## initially bare amorphous HfO2, after replacing 2.5 O per nm² by 2 Br each, 1.20 nm² cell
rev-vdW-DF2//r2SCAN+rVV10 results
remark: a rebuilt layer, which a real surface needn't reach; one patch of a glass that a learned potential made
shift of the vacuum level from the unmodified surface, relative to the potential deep in the slab: 0.31 eV

## Si(111)-H surface (one H on each top Si atom) at an adsorbed HCl coverage of 1.7 per nm², 1.15 nm² cell
HSE06//r2SCAN+rVV10 results
remark: a rebuilt layer, which a real surface needn't reach; r2SCAN+rVV10 missed its lab check on level shifts
shift of the vacuum level from the unmodified surface, relative to the potential deep in the slab: 0.50 eV

## a rearranged form of amorphous SiO2 with OH, after replacing 4.1 OH per nm² by F, 1.45 nm² cell
HSE06//r2SCAN+rVV10 results
remark: a rebuilt layer, which a real surface needn't reach; one patch of a glass that a learned potential made
shift of the vacuum level from the unmodified surface, relative to the potential deep in the slab: 0.96 eV

## rearranged bare β-Si3N4(0001) after 3-for-1 replacement of nitrogen by fluorine (2.7 N replaced per nm²), 1.50 nm² cell
r2SCAN+rVV10 results
remark: a rebuilt layer, which a real surface needn't reach; this coverage is unstable against its neighbours, or a lower structure was missed
shift of the vacuum level from the unmodified surface, relative to the potential deep in the slab: 0.84 eV

## initially bare anatase TiO2(101), after replacing 7.8 O per nm² by 2 F each, 1.16 nm² cell
RPBE//r2SCAN+rVV10 results
remark: a rebuilt layer, which a real surface needn't reach
shift of the vacuum level from the unmodified surface, relative to the potential deep in the slab: 1.77 eV